First-principles data

crystal, space group, case, expt., functional, remark, result
monoclinic strontium molybdenum trioxide (SrMoO₃), #12, -, SrMoO3 (Pm-3m): formation enthalpy -306 kcal/mol (298 K), PBEsol, -, heat of formation -2.50 eV per atom
monoclinic GaIn₃As₃Sb, #8, -, -, PBEsol, -, heat of formation -0.15 eV per atom
Au2AgIn, I-4m2, -, -, r2SCAN, -, heat of formation -0.15 eV per atom
rhombohedral GeBiSe₃, #148, -, -, rVV10, -, incompressibility 31 GPa
monoclinic SnAgCuY₂, #6, -, -, optB86b-vdW, -, density of states within about 0.4 eV of the Fermi energy 0.686 states/eV per atom
TiNi2In, Fm-3m, -, -, LDA, -, density of states within about 0.2 eV of the Fermi energy 0.879 states/eV per atom; average Fermi velocity 2.894 10⁵ m/s
tetragonal Al₄Co₃Ir, #123, -, -, HSE06, -, density of states within about 0.2 eV of the Fermi energy 0.233 states/eV per atom; G_VRH 147.5 GPa; polycrystalline Young's modulus (Hill) 360.6 GPa; elastic tensor component C11 391.8 GPa; elastic tensor component C12 134.1 GPa; elastic tensor component C13 122.4 GPa
cubic InCuAgSc, #216, under biaxial strain of +2% in the (001) plane, -, AM05, -, calculated band gap 0.00 eV
hexagonal GaZr₄C₂S, #187, -, -, PBEsol, -, elastic tensor component C33 269.5 GPa; elastic tensor component C44 116.7 GPa; Hill-averaged Poisson ratio 0.212; polycrystalline P-wave velocity 6.825 km s⁻¹; vt (polycrystal) 4.127 km s⁻¹; θD^el 541.1 K
tetragonal TiAg₂MgSe₄, #82, -, -, r2SCAN, -, frequency of the lowest Γ-point optical mode (negative values denote imaginary frequencies) 27.02 cm⁻¹; mean clamped-ion dielectric constant 7.314; static refractive index n(0) averaged over directions 2.704
Hf4RhZn, P4/mmm, -, -, PBEsol, -, electron-phonon resistivity at 300 K 27.1 uOhm cm
monoclinic VHfSi₂O₇, #5, -, -, PET-OMat-S (machine-learned potential), without LO-TO splitting, ω_max(Γ) 1146 cm⁻¹
trigonal ZnPbMgSe₃, #156, -, -, r2SCAN, -, heat of formation -0.87 eV per atom
rhombohedral Zn₃Ni₃Si, #166, -, -, WC, doubtful, density of states within about 0.2 eV of the Fermi energy 0.499 states/eV per atom
β-TaNO, P21/c, "+1.6% biaxial strain in the (010) plane, other dimensions held", -, PBEsol, -, E(ε) − E(0) 10.53 meV/atom; direction-averaged in-plane stress σip (positive for tension) 9.644 GPa
rhombohedral RbBrF₂, #166, "(0001) biaxial strain, ε∥ = -2.25%, ε⊥ = 0", -, HSE06, -, calculated band gap 4.59 eV
rhombohedral Cd₅S₃SeTe, #160, -, -, Stillinger-Weber (force field), -, frequency of the lowest Γ-point optical mode (negative values denote imaginary frequencies) 41.53 cm⁻¹
B3 titanium(III) nitride, -, -, -, HSE06, doubtful: it includes the strain energy of another functional's geometry, relative energy (rocksalt phase = 0) 300.0 meV/atom
tetragonal HfMgN₂, #141, -, -, HSE06, -, volume 11.0 Å³ per atom
orthorhombic ZrMnCu₂Se₄, #42, -, -, PBEsol, -, net spin moment 0.00 μB/atom
monoclinic CoAsO₄, #12, under biaxial strain of +1.2% in the (100) plane, -, r2SCAN+D3(BJ), -, frequency of the lowest Γ-point optical mode (negative values denote imaginary frequencies) 236.8 cm⁻¹
tetragonal Ni₄Pd₃Co, #123, -, -, PBEsol, -, mass per unit volume 10.53 g/cc; mean NN distance 2.531 angstrom; unit-cell edge length a 2.616 angstrom; cell length c 14.13 angstrom; ⟨d⟩ from the Pd site to its 12 NNs 2.607 angstrom
tetragonal RuCs₂ClBr₅, #107, -, -, vdW-DF2, -, calculated band gap 0.00 eV
L12 TiIr3, Pm-3m, -2% biaxial strain in the (111) plane, -, MS2, -, density of states within about 0.2 eV of the Fermi energy 0.618 states/eV per atom; average Fermi velocity 5.074 10⁵ m/s; E(ε) − E(0) 29.21 meV/atom; direction-averaged in-plane stress σip (positive for tension) -17.10 GPa